* rearranged form of amorphous SiO2 with OH, recoil ejection of O from the surface, kick along the outward normal to the O atom, which has 2 O-Si bonds to the surface and lies 1.59 Å below the highest atom, 1.45 nm² cell at 0 K: PBEsol on r²SCAN geometries (remark: not checked against measurements; a learned potential made the glass) rigid dissociation energy for loss of neutral O (no atoms relaxed) 9.51 eV
* TiSi2 [Fddd], Mo migration by the vacancy mechanism, on Ti's site, paired with a vacancy of Ti, axes a < b < c: optB86b-vdW on r²SCAN geometries (remark: not checked against measurements) vacancy–solute binding energy, positive for attraction 0.11 eV
* BaTiO3 perovskite (1 Ca_Ti + 1 O vacancy per 8 f.u.), cell relaxed to zero stress, most favorable configuration found, in space group Pm, pseudocubic coordinate system with a ≤ b ≤ c: LDA (remark: the same calculation in r2SCAN+rVV10 missed its lab check; a lower form of the perovskite cell exists; functionals give different space groups; the cell is polar, so this may be a frozen ferroelectric's response) soft TO mode frequency for E ∥ a 36 1/cm, soft phonon frequency for polarization along b 165 1/cm, soft-mode wavenumber along c 152 1/cm, soft-mode dielectric strength normalised to the sum over all polar phonons (E ∥ a) 0.14, fraction of the b-axis ionic permittivity due to the soft mode 0.12, ratio of the soft-mode dielectric strength to the ionic permittivity along c 0.18
* amorphous InGaZnO4 (cooled at 270 K/ps), Zn atom (bonded to 4 O; 3.29 Å from the defect) at interstitial H (charge -1; as H on metal; nearest metals In at 1.8 Å, Zn at 2.1 Å, In at 2.8 Å, Ga at 3.1 Å and Zn at 3.3 Å): HSE06 on r²SCAN geometries (remark: such values missed their lab check; a learned potential made the glass; usually not the lowest form at this charge; includes a lasting rearrangement of the glass) ⁶⁷Zn quadrupole coupling C_Q (eQV_zz/h) 25.2 MHz
* monoclinic ZrO2 [P21/c], interstitial F, net spin 1 μB at charge 0 and 0 μB at charge -1, in a metastable form at charge 0: HISS (remark: such barriers missed their lab check, and real ones can be far lower) height of the crossing point above the initial-state minimum in the configuration coordinate diagram, electron capture at q = 0 1.01 eV, activation barrier for capture of an electron at charge 0, Marcus model 1.10 eV
* the reaction Al(iPr-amd)Cl2* → Al(iPr-amd)Cl* + Cl* on Al-terminated θ-CuAl2(001), iPr-amd: N,N'-diisopropylacetamidinate: r²SCAN+rVV10//rev-vdW-DF2 (remark: this method puts whole depositions too far uphill) reaction energy at infinite separation of the adsorbed species 0.17 eV
* O vacancy near the o-Hf0.5Zr0.5O2(100)/a-Al2O3 interface, 0.7 Å into the amorphous Al2O3 from interface 1, total charge +2, reaction: H in the O vacancy + H on a nearby anion → the vacancy + H2: HISS (remark: one path at one site in one model; not checked against measurements) E_TS − E_FS 0.26 eV
* (41-51)-twin boundary in WC-prototype TaN: r²SCAN (remark: not checked against measurements; a lower structure may exist) grain boundary energy 3.112 J m⁻², BFV (boundary free volume per unit area) 0.51 Å
* Cl2/TiN(100), clean surface, coverage 0.86 per nm², reacted: split into 2 × Cl (on Ti), 1 Cl-Cl bond opened: RPBE (remark: the same calculation in r2SCAN+rVV10 missed its lab check) adsorption energy with surface reaction, referenced to the gas-phase molecule (exothermic negative) -4.43 eV
* InCl2I → InClI + Cl (gas phase): B2GP-PLYP-D3(BJ)//ωB97X-D3(BJ) (remark: not checked against measurements) BDE at 0 K 3.55 eV
* dissociative ionization of gas-phase VOCl2 by electron impact to give VCl2⁺ + O + 2e⁻: r²SCAN-D4//ωB97X-D3(BJ) (remark: not checked against measurements) thermochemical onset at 0 K 15.10 eV
* the gas-phase ion-pair formation e⁻ + ZrCl3(Me-amd) → ZrCl3⁺ + Me-amd⁻ + e⁻, Me-amd: N,N'-dimethylacetamidinato: PBE0-D3(BJ)//ωB97X-D3(BJ) (remark: not checked against measurements) thermochemical onset at 0 K 10.88 eV
* antipolar orthorhombic Pbca HfO2 with 6.25% uncompensated O vacancies on the O sites, Hf32O60 supercell, zero stress: r²SCAN (remark: not checked against measurements) energy above the polar orthorhombic phase (Pca2_1) -15.8 meV per formula unit
* orthorhombic PdGe, geometry optimized at the r²SCAN level, axis convention b < a < c: HSE06 average carrier speed at the Fermi level 9.71 ×10⁵ m/s
* bare TiN(100) against amorphous SiO2 terminated by 4.1 OH per nm², initial uptake of GaCl3 with no inhibitor, at 10 Pa precursor: transition-state theory on r²SCAN+rVV10 (no better than guessing on published processes) (remark: this method missed its lab check on sticking probabilities; first steps on ideal surfaces, not a film's selectivity; one patch of a glass that a learned potential made; the slab has a lower form; this approach missed its lab check on selectivity; uptake on TiN(100) may be too high) log10(rate on TiN(100) / rate on SiO2) at 150 °C 0.0, log10(rate on TiN(100) / rate on SiO2) at 250 °C 0.1, log10(rate on TiN(100) / rate on SiO2) at 350 °C 0.4
* gaseous Ta(SiH3)Cl4, name: tetrachloro(silyl)tantalum: binary-encounter-Bethe (BEB) theory on Hartree-Fock orbitals with an ωB97M-V threshold (remark: not checked against measurements; Hartree-Fock's electronic state may differ from DFT's) peak total electron-impact ionisation cross-section 19.7 Å², position of the maximum in the electron ionisation cross-section 70 eV
* unsupported (110) nanosheet comprising 8 cationic layers of m-HfO2 (P21/c), 3 HF adsorbed on each surface per 38 Å² cell: r²SCAN+rVV10 (remark: not checked against measurements; sensitive to the arrangement of H) unsigned vacuum potential jump ΔV_vac between opposite faces 0.00 eV, change in ionization potential relative to the bare film (from the bulk VBM, averaged over both surfaces) 1.83 eV
* the gas-phase reaction Zr(NHtBu)4 → Zr(NHtBu)3 + NHtBu: a collision-limit estimate on r²SCAN-D4//PBE0-D3(BJ) (remark: not checked against measurements) log₁₀ of the upper-bound high-pressure-limit rate coefficient in s⁻¹ at 200 °C -19.4, log₁₀ of the upper-bound high-pressure-limit rate coefficient in s⁻¹ at 300 °C -12.4, log₁₀ of the upper-bound high-pressure-limit rate coefficient in s⁻¹ at 400 °C -7.5
* Si-terminated IrSi(011) slab with one W atom substituted for Si in its uppermost atomic plane, b < a < c setting: rev-vdW-DF2 (remark: this method missed its lab check on pure metals; reference state: a whole plane shifted sideways, so it may depend on the slab's size) energy of segregation from the corresponding site 4.5 Å deep to this site (negative if favorable) 0.86 eV
* AlH2Cl* ⟶ AlH2* + Cl* at the Al-terminated (110) facet of γ-phase TiAl: rev-vdW-DF2 (remark: this method puts whole depositions too far uphill; a bond is so stretched that an adsorbate may be little more than its pieces) reaction energy at infinite separation of the adsorbed species 0.48 eV
* gas-phase reaction ZrCl3(NSi2H6) → ZrCl3 + NSi2H6, NSi2H6: disilylamido: r²SCAN-D4//PBE0-D3(BJ) (remark: not checked against measurements) bond dissociation energy at 298 K (as an enthalpy) 432.4 kJ/mol
* Ge substituting for one Sc atom at a depth of 0.2 Å in Al/Sc-terminated Al3Sc(111): rev-vdW-DF2 perpendicular height of germanium measured from the outermost atoms of the clean surface 0.02 Å, off-centre displacement of the germanium atom 0.58 Å, distance from the germanium atom to its nearest aluminum neighbor 2.63 Å, net Bader charge of Ge -1.01 e, max. host atom displacement 0.19 Å
* rutile TiO2, (101) film at -0.5% biaxial strain, space group P21/c, the ideal rutile cell's axes, single domain at 0 K and fixed strain: LDA (remark: the same calculation in r2SCAN+rVV10 missed its lab check; functionals disagree over twofold along one direction; undoped rutile TiO2 comes out much too soft) orientationally averaged static dielectric constant 212, static dielectric constant ε_s normal to the film plane 271, static dielectric constant along a 179, static ε_r along b 173, static permittivity parallel to the c axis 283
* aqueous cleavage of the Si-O bond of Si(OSiH3)2(CH3)-OSiH3 (a cluster model of a low-k organosilicate) by HO2⁻ (keeping its O-O bond), 1 M etchant, 3 more waters treated explicitly, associative channel: LC-ωPBE-D3(BJ)/SMD//B3LYP-D4 (remark: this method missed its lab check; the change with temperature is unreliable) lg(k/s⁻¹) per bond from Eyring theory at 80 °C and c(etchant) = 1 mol/L 1.8